DFT results

formula, space group, system, method, remark, result
rutile WO2, -, under biaxial strain of +1.2% in the (001) plane, DFT (PBE), doubtful, density of states within about 0.2 eV of the Fermi energy 0.239 states/eV per atom
NbVSiGe, Pmm2, at 10 GPa, BLYP, -, density of states within about 0.2 eV of the Fermi energy 0.461 states/eV per atom
Pd3Pt2NiGe3, No. 6, -, DFT (PBEsol), -, density of states within about 0.2 eV of the Fermi energy 0.236 states/eV per atom
MgCdCu2O4, No. 6, -, DFT (PBEsol), -, density of states within about 0.2 eV of the Fermi energy 0.675 states/eV per atom; spin polarisation in the vicinity of the Fermi level -16.06 %; largest local magnetic moment (spin contribution) 0.517 Bohr magnetons
VGaP, No. 189, -, DFT (PBE), -, density of states within about 0.2 eV of the Fermi energy 0.716 states/eV per atom
Ni3Au3Sn2, No. 6, under biaxial strain of -0.5% in the (001) plane, DFT (PBE), "doubtful: the average over energy may be far from the value at the Fermi level itself, and can even change the other way", density of states within about 0.2 eV of the Fermi energy 0.571 states/eV per atom
WMoP2Br2, No. 187, -, r2SCAN meta-GGA, -, density of states within about 0.2 eV of the Fermi energy 0.931 states/eV per atom
PbSn, No. 119, -, r2SCAN meta-GGA, -, density of states within about 0.2 eV of the Fermi energy 0.534 states/eV per atom; avg. Fermi velocity vF 12.20 10⁵ m/s
GeHf2C2Sn, No. 44, -, r2SCAN meta-GGA, -, density of states within about 0.2 eV of the Fermi energy 0.238 states/eV per atom
NbTi2Al6, C222, on the lattice of NbW2Al6, rSCAN, -, density of states within about 0.2 eV of the Fermi energy 0.996 states/eV per atom
AuNiPdSn, No. 156, -, DFT-LDA, doubtful, density of states within about 0.2 eV of the Fermi energy 0.576 states/eV per atom
ZrSnSe4, -, "sheet, uniaxial strain of +4.8% in the sheet plane, transverse to the shortest primitive vector", RPBE, -, density of states within about 0.2 eV of the Fermi energy 0.233 states/eV per atom; energy relative to the unstrained structure 13.39 meV atom⁻¹; uniaxial stress (tension positive) 2.045 N/m